Calculations on a neutral native Ta interstitial in VNb₄TaC₃ (P3m1) (36-atom host supercell) with DFT-r2SCAN yield an average DOS within approximately ±0.4 eV of the Fermi level of 0.470 states/eV per atom.